Computed values

At the DFT (PBEsol) level, Ta₃Au (P4/mmm) shows an incompressibility of 213 GPa.
At the DFT (PBEsol) level, LaScCu2 (P4/mmm) shows an incompressibility of 75 GPa.
According to DFT (PBEsol), Zn8S6SeTe (R3m) has an incompressibility of 71 GPa.
At the hybrid DFT (HSE06) level, Ti₅Pd (P4/mmm) shows an incompressibility of 134 GPa.
At the vdW-DF3-opt1 level, BaMgS2 (Pmmn) shows an incompressibility of 54 GPa.
At the MACE-MPA-0 (machine-learned potential) level, ordered Cs₀.₇₅Rb₀.₂₅MgBi (I4mm) shows an incompressibility of 17 GPa.
At the DFT (PBEsol) level, Mg₂PtAg (Pmmm) shows an incompressibility of 94 GPa.
According to DFT (r2SCAN), Na₂HgSnSe₂S₂ (C2) has an incompressibility of 27 GPa.
According to DFT (PBEsol), ordered Mg₀.₅Cd₀.₂₅Zn₀.₂₅Se₀.₇₅S₀.₂₅ (Cm) has an incompressibility of 54 GPa.
According to DFT (PBEsol), Sc₆TaVO₂ (Fm3̄m) has an incompressibility of 108 GPa.
According to DFT (PBEsol), NaAuPbSe₂ (P2/c) has an incompressibility of 29 GPa.
At the DFT (PBEsol) level, NbRu₅Al₄ (P4/mmm) shows an incompressibility of 224 GPa.